Y$_{6}$Zn$_{5}$Al in Cmmm by DFT (r2SCAN) → unit-cell parameter a 5.045 Å, unit-cell edge length b 15.16 Å, lattice parameter c 7.162 Å, crystallographic density D$_{x}$ 5.380 g cm⁻³, mean nearest-neighbour distance 3.079 Å, shortest interatomic distance 3.062 Å
TiPd in P2$_{1}$/m, (010) slab, slab thickness = 9.0 Å by DFT (PBEsol) → specific surface energy 2.03 J m-2
BaSr3Pd in I4mm, (100) surface, 6.0 Å film by BLYP → work function φ 0.93 eV
Ru4Ir in R-3m, neutral N interstitial, 35-atom cell, Ru-rich by DFT (r2SCAN) → formation energy 0.51 eV